Computed values

| crystal | symmetry | case | theory | remark | result |
|---|---|---|---|---|---|
| CrLaO2S | P4/mmm | - | GGA-PBE | not the ground state | formation enthalpy -1.97 eV/atom |
| ZrHfSr2O6 | P4/mcc | - | GGA-PBE | - | V/N 14.1 Å3/atom |
| Sc4AlN5 | R-3m | - | PET-OMAD-S (machine-learned potential) | - | Hill-averaged shear modulus GH 154.3 GPa; E_VRH 371.2 GPa; elastic tensor component C11 426.8 GPa; elastic tensor component C12 104.5 GPa; elastic tensor component C13 93.51 GPa; elastic tensor component C33 437.2 GPa |
| Al3YO6 | C2/m | (001) in-plane biaxial strain of +1.5% | HSE06@PBE | - | calculated electronic band gap 5.86 eV |